Simulation summary

## chalcopyrite copper aluminum telluride
PET-OMat-S (machine-learned potential) results
atomic volume: 28.0 Å³ per atom

## GaInAsSb in P3m1, (11-20) surface, 6.5 Å film
HSE06 hybrid DFT results
ionisation energy: 5.42 eV

## CrB-type calcium monosilicide, neutral O interstitial, 32-atom cell
MS2 results
electronic density of states near the Fermi level (within about 0.4 eV): 0.328 states/eV per atom

## NaCu4S3O in P3m1
SCAN results
remark: doubtful: it includes the strain energy of another functional's geometry
mixing energy relative to NaCu4S4 and NaCu4O4 in the P-3m1 structure: 31.95 meV/atom